When gaseous CF2ClBr⁻ (doublet, anion of: bromochlorodifluoromethane) is calculated with ωB97X-D3(BJ), the r(C-F) (center to ligand) is 1.345 Å, the C–Cl separation is 1.808 Å, the C–Br separation is 2.644 Å, the angle Br-C-Cl is 120 deg, the smallest bromine–carbon–fluorine angle is 106 deg and the maximum Br–C–F valence angle is 107 deg.